First-principles data

diffusion of the pair of substitutional P and a vacancy on Al sites along the coincidence interface of Al3Sc(111) with Ti-terminated TiN(111) (matched at 1:4 surface cells, rotated by 0°, TiN strained by -3.4% and -3.4%) was studied in r²SCAN (remark: this method missed its lab check; an idealized interface), where its defect segregation energy with respect to bulk Al$_{3}$Sc (negative = bound) equals -0.60 eV.